First-principles data

We ran r²SCAN + spin-orbit coupling on n-type conduction in CrW₃O₁₂ in P1, No. 1 and found that its highest power factor over relaxation time (300 K) is 14 ×10¹⁰ W/(m K² s), its highest power factor over relaxation time (600 K) is 17 ×10¹⁰ W/(m K² s) and its highest power factor over relaxation time (900 K) is 16 ×10¹⁰ W/(m K² s). When n-type conduction in BiOSe in I4/mmm, No. 139 is calculated with HSE06 + spin-orbit coupling, the highest power factor over relaxation time (300 K) is 11 ×10¹⁰ W/(m K² s), the highest power factor over relaxation time (600 K) is 33 ×10¹⁰ W/(m K² s) and the highest power factor over relaxation time (900 K) is 57 ×10¹⁰ W/(m K² s). We ran HSE06 + spin-orbit coupling on n-type conduction in BaCuSF in P4/nmm, No. 129 and found that its highest power factor over relaxation time (with a coefficient of at least 100 microvolt per K, 900 K) is 18 ×10¹⁰ W/(m K² s). We ran HSE06 + spin-orbit coupling on p-type conduction in Sr(BH₄)₂ in Pbcn, No. 60 and found that its highest power factor over relaxation time (with a coefficient of at least 100 microvolt per K, 300 K) is 7.3 ×10¹⁰ W/(m K² s). We ran r²SCAN + spin-orbit coupling on electrons in LuHCl in R-3m (remark: The undoped crystal's own electrons and holes change the coefficient by 10 μV/K or more up to 10²¹ per cm³ at 300 K, up to 10²¹ at 600 K and up to 10²¹ at 900 K, and the second set's often at heavier doping and lower temperature too. Those values hang on the overlap, and on giving electrons and holes the same relaxation time. r2SCAN can close a real gap. HSE06 gives these bands no gap) and found that its highest power factor over relaxation time (300 K) is 3.3 ×10¹⁰ W/(m K² s), its highest power factor over relaxation time (600 K) is 9.3 ×10¹⁰ W/(m K² s) and its highest power factor over relaxation time (900 K) is 15 ×10¹⁰ W/(m K² s). When p-type conduction in Mg₂AuAlSe₄ in I4̄2m, No. 121 is calculated with r²SCAN + spin-orbit coupling, the highest power factor over relaxation time (300 K) is 19 ×10¹⁰ W/(m K² s), the highest power factor over relaxation time (600 K) is 25 ×10¹⁰ W/(m K² s) and the highest power factor over relaxation time (900 K) is 32 ×10¹⁰ W/(m K² s). When p-type conduction in SmCuP₂ in I4/mmm, No. 139 is calculated with HSE06 hybrid DFT, the highest power factor over relaxation time (300 K) is 0.0094 ×10¹⁰ W/(m K² s). When p-type conduction in ordered SnSe₀.₂S₀.₈ in C2/m, No. 12 is calculated with HSE06 + spin-orbit coupling, the highest power factor over relaxation time (300 K) is 13 ×10¹⁰ W/(m K² s), the highest power factor over relaxation time (600 K) is 32 ×10¹⁰ W/(m K² s) and the highest power factor over relaxation time (900 K) is 63 ×10¹⁰ W/(m K² s). When electrons in LiPN2 in I-42d is calculated with r²SCAN + spin-orbit coupling, the highest power factor over relaxation time (300 K) is 2.8 ×10¹⁰ W/(m K² s), the highest power factor over relaxation time (600 K) is 8.0 ×10¹⁰ W/(m K² s) and the highest power factor over relaxation time (900 K) is 14 ×10¹⁰ W/(m K² s). When p-type conduction in ordered PbZr₀.₅Ti₀.₅O₃ in Cm, No. 8 is calculated with r²SCAN + spin-orbit coupling, the highest power factor over relaxation time (with a coefficient of at least 100 microvolt per K, 300 K) is 3.8 ×10¹⁰ W/(m K² s). We ran r²SCAN + spin-orbit coupling on p-type conduction in Yb₄Mg₃H₁₄ in P6̄2m, No. 189 (remark: The undoped crystal's own electrons and holes change the coefficient by 10 μV/K or more up to 10¹⁹ per cm³ at 300 K, up to 10²¹ at 600 K and up to 10²¹ at 900 K, and the second set's often at heavier doping and lower temperature too. Those values, of which some even have their sign reversed, hang on the gap, and on giving electrons and holes the same relaxation time. r2SCAN usually makes a gap too narrow. HSE06 gives these bands a gap of 1.83 eV; The holes are so heavy that they may hop rather than move in bands, which the calculation assumes) and found that its highest power factor over relaxation time (300 K) is 1.9 ×10¹⁰ W/(m K² s). When electrons in CaBe2P2 in P-3m1 is calculated with r²SCAN + spin-orbit coupling (remark: The undoped crystal's own electrons and holes change the coefficient by 10 μV/K or more up to 10¹⁸ per cm³ at 900 K, and the second set's often at heavier doping and lower temperature too. Those values hang on the gap, and on giving electrons and holes the same relaxation time. r2SCAN usually makes a gap too narrow. HSE06 gives these bands a gap of 1.36 eV), the highest power factor over relaxation time (300 K) is 33 ×10¹⁰ W/(m K² s), the highest power factor over relaxation time (600 K) is 71 ×10¹⁰ W/(m K² s) and the highest power factor over relaxation time (900 K) is 100 ×10¹⁰ W/(m K² s). When n-type conduction in wurtzite GaSb is calculated with r²SCAN + spin-orbit coupling (remark: The undoped crystal's own electrons and holes change the coefficient by 10 μV/K or more up to 10¹⁸ per cm³ at 600 K and up to 10¹⁹ at 900 K, and the second set's often at heavier doping and lower temperature too. Those values hang on the gap, and on giving electrons and holes the same relaxation time. r2SCAN usually makes a gap too narrow. HSE06 gives these bands a gap of 0.50 eV), the highest power factor over relaxation time (with a coefficient of at least 100 microvolt per K, 300 K) is 3.1 ×10¹⁰ W/(m K² s) and the highest power factor over relaxation time (with a coefficient of at least 100 microvolt per K, 600 K) is 67 ×10¹⁰ W/(m K² s). When holes in Sr4P2Te in Fd-3m is calculated with r²SCAN + spin-orbit coupling, the highest power factor over relaxation time (300 K) is 11 ×10¹⁰ W/(m K² s), the highest power factor over relaxation time (600 K) is 12 ×10¹⁰ W/(m K² s) and the highest power factor over relaxation time (900 K) is 14 ×10¹⁰ W/(m K² s). When p-type conduction in C₁₆H₆O₈Pb₂ in C2/m, No. 12 is calculated with r²SCAN + spin-orbit coupling, the highest power factor over relaxation time (300 K) is 8.7 ×10¹⁰ W/(m K² s), the highest power factor over relaxation time (600 K) is 13 ×10¹⁰ W/(m K² s) and the highest power factor over relaxation time (900 K) is 14 ×10¹⁰ W/(m K² s). We ran r²SCAN + spin-orbit coupling on holes in Zr2ON2 in P1 and found that its highest power factor over relaxation time (300 K) is 8.6 ×10¹⁰ W/(m K² s), its highest power factor over relaxation time (600 K) is 13 ×10¹⁰ W/(m K² s) and its highest power factor over relaxation time (900 K) is 14 ×10¹⁰ W/(m K² s).